First-principles data

r²SCAN+U run on tetragonal Ca8ZnCo3Si8O28 in P-4, #81 finished: number of electrons in occupied 2p states per O atom = 5.2, occupied O 2p band center relative to the valence band maximum = -3.56 eV
DFT-r2SCAN run on NbPdAs2 in Pnma finished: number of electrons in occupied 4d states per Nb atom = 4.4, Nb 4d-band center vs. E_F (occupied states) = -3.16 eV, number of electrons in occupied 4d states per Pd atom = 9.1, Pd 4d-band center vs. E_F (occupied states) = -3.78 eV, number of electrons in occupied 4s states per As atom = 1.6, As 4s-band center vs. E_F (occupied states) = -11.96 eV
r²SCAN+rVV10 run on monoclinic C11H10N2O in Cc, #9 finished: number of electrons in occupied 2p states per N atom = 3.4, occupied N 2p band center relative to the valence band maximum = -4.29 eV
DFT-r2SCAN run on monoclinic TlThF5 in P21/c, #14 finished: number of electrons in occupied 5f states per Th atom = 0.5, occupied Th 5f band center relative to the valence band maximum = -2.73 eV, number of electrons in occupied 2p states per F atom = 5.5, occupied F 2p band center relative to the valence band maximum = -2.52 eV
DFT-r2SCAN run on TlTm(SO4)2 in C2/m finished: number of electrons in occupied 3p states per S atom = 1.2, occupied S 3p band center relative to the valence band maximum = -5.99 eV, number of electrons in occupied 2p states per O atom = 4.9, occupied O 2p band center relative to the valence band maximum = -2.65 eV
DFT-r2SCAN run on Zr2Mn3Sn in P63/mmc finished: number of electrons in occupied 5p states per Sn atom = 3.4, Sn 5p-band center vs. E_F (occupied states) = -3.27 eV
DFT-r2SCAN run on hexagonal Ti3Mn3SiAs2 in P-62m, #189 finished: number of electrons in occupied 3d states per Ti atom = 3.0, Ti 3d-band center vs. E_F (occupied states) = -2.26 eV, number of electrons in occupied 3d states per Mn atom = 5.8, Mn 3d-band center vs. E_F (occupied states) = -2.95 eV, number of electrons in occupied 3p states per Si atom = 3.4, Si 3p-band center vs. E_F (occupied states) = -4.01 eV
r²SCAN+rVV10 run on C4H4BrN2O3Rb in P21/c finished: number of electrons in occupied 2p states per N atom = 3.9, occupied N 2p band center relative to the valence band maximum = -6.49 eV, number of electrons in occupied 1s states per H atom = 0.6, occupied H 1s band center relative to the valence band maximum = -6.64 eV, number of electrons in occupied 4p states per Br atom = 5.7, occupied Br 4p band center relative to the valence band maximum = -0.36 eV